When O3 adsorbed on amorphous SiO2 with 4.1 F per nm² (coverage 0.69 per nm², intact) is calculated with r2SCAN+rVV10 (remark: one small patch, and a learned potential made the glass; the surface is metastable, as it has a lower form), the smallest interatomic distance between non-bonded adsorbate O and surface O atoms is 2.84 Å and the maximum adsorption-induced O–O bond length change is 0.002 Å.